First-principles data

According to DD-r2SCAN, interstitial N in monoclinic ZrO2 (space group P21/c) (net spin 0 μB at charge +3 and 1 μB at charge +2) (remark: such values missed their lab check) has a vertical emission energy if radiative (electron capture at charge +3) of 3.21 eV and a vertical photoionization energy (electron release from charge +2) of 5.93 eV.

According to DD-r2SCAN, silicon substituting for gallium next to a vacancy on the gallium sublattice (Si_Ga–V_Ga) in wurtzite gallium mononitride (total magnetization (μB): 1 for q = +1, 2 for q = 0) (remark: the spin is unsure; may be a broken-symmetry spin state; such values missed their lab check) has a vertical emission energy if radiative (electron capture at charge +1) of 1.87 eV, a vertical photoionization energy (electron release from charge 0) of 3.08 eV, a vertical emission energy if radiative (hole capture at charge 0) of 0.61 eV and a vertical photoionization energy (hole release from charge +1) of 1.82 eV.

According to DD-r2SCAN, silver substituting for aluminum (Ag_Al) in α-aluminium oxide (space group R3̄c, No. 167) (total magnetization (μB): 0 for q = +2, 1 for q = +1) (remark: a lower electronic state was found; such values missed their lab check) has a vertical emission energy if radiative (electron capture at charge +2) of 7.46 eV, a vertical photoionization energy (electron release from charge +1) of 9.76 eV, a vertical emission energy if radiative (hole capture at charge +1) of 0.39 eV and a vertical photoionization energy (hole release from charge +2) of 2.69 eV.

According to HISS, Si on Hf's site next to interstitial H in monoclinic HfO2 (space group P21/c) (net spin 1 μB at charge 0 and 0 μB at charge -1) (remark: one charge is never the lowest (negative U); the host also self-traps holes; such values missed their lab check) has a vertical emission energy if radiative (hole capture at charge -1) of 0.37 eV and a vertical photoionization energy (hole release from charge 0) of 5.97 eV.

At the DFT (r2SCAN) level, nitrogen substituting for carbon next to a vacancy on the carbon sublattice (N_C–V_C) in 4H-carborundum (at the h site of C and the k site of C, spin moment 1 μB in charge state 0 and 0 μB in charge state -1) (remark: such energies were too low in their lab check) shows a vertical emission energy if radiative (electron capture at charge 0) of 0.38 eV, a vertical photoionization energy (electron release from charge -1) of 1.33 eV, a vertical emission energy if radiative (hole capture at charge -1) of 1.28 eV and a vertical photoionization energy (hole release from charge 0) of 2.23 eV.

According to HISS, a vacancy on the hafnium sublattice (V_Hf) in HfZrO₄ (hafnium zirconate) (space group Pc, No. 7) (total magnetization (μB): 1 for q = -1, 0 for q = -2) (remark: such values missed their lab check) has a vertical emission energy if radiative (electron capture at charge -1) of 2.37 eV and a vertical photoionization energy (electron release from charge -2) of 5.72 eV.